With optB88-vdW//rev-vdW-DF2, we obtain for the reaction ScCp2Cl* + Si* → ScCp2* + SiCl* on Sc/Si-terminated ScSi(010) (axes c < a < b) (remark: the same calculation in rev-vdW-DF2 missed its lab check; no saddle, and the path may rise further) an E_max(proposed path) − ΣE(separately adsorbed reactants) of 2.55 eV.